Computed values

## Ru(0001)-(2×2) with 0.25 ML of O in hcp sites, surface Ru atom (bonded to 9 Ru, and to O of the adsorbate; 1.2 Å below the adsorbate-free surface's top heavy atom) beside intact adsorbed O3, adsorbed at an areal density of 0.99/nm²
RPBE ΔSCF on r²SCAN+rVV10 geometries results
remark: at best metastable, as a reacted form is lower
core-level Ru 3d5/2 binding energy (from the Fermi level, calibrated to one measured line): 279.94 eV
core-level Ru 3d5/2 binding-energy shift (relative to the substrate's own line): -0.06 eV